compound & space group & system & method & remark & result \\
\hline
orthorhombic InAl$_4$N$_5$ & Imm2 & V$_{\mathrm{Al}}^{×}$ (site 1 of 2), supercell of 50 atoms & r2SCAN+D3(BJ)-ATM & - & net spin magnetisation per cell 3 μB; highest spin moment of any atom 0.543 μB \\
tetragonal Nb$_2$MoNi(110) slab & P4/mmm & 4.5 Å thick layer & DFT-r2SCAN & - & electronic DOS in a window of about ±0.2 eV centered on the Fermi energy 0.737 states/eV per atom \\
orthorhombic Mn$_2$PtNi$_9$ & Cmmm & - & DFT-r2SCAN & - & D$_{calc}$ 10.03 g/cm³; mean NN distance 2.510 Å; lattice constant a 5.068 Å; b 15.21 Å; unit cell dimension c 3.579 Å; avg. distance from Mn to its 12 NNs 2.527 Å \\
Hg3SSe2 & Cc & Zn substituting for Hg (site 3 of 3), 1 in 18 & DFT-HSE06 & doubtful: it includes the strain energy of another functional's geometry & substitution energy E$_{sub}$ -1.10 eV \\